rhombohedral Hf₂IrAl₃ (R-3m) / r2SCAN / ρ: 10.51 g/cm3 / average nearest-neighbor distance: 2.727 Å / unit-cell parameter a: 5.225 Å / unit cell dimension c: 12.64 Å / average Ir-site bond length (6 nearest neighbors): 2.590 Å
monoclinic Ta₂VCrCo₂ (C2/m) / r2SCAN (remark: without LO-TO splitting) / highest-frequency Γ mode without LO–TO splitting: 344 cm-1
trigonal TiTa₅C₆ (P-3m1) / vdW-DF-cx / calculated band gap E_g: 0.00 eV
trigonal Y₃ScC₂Se₂ (P3m1) / r2SCAN (remark: doubtful: the gap is so narrow that the bands may be crossed or inverted) / calculated band gap E_g: 0.12 eV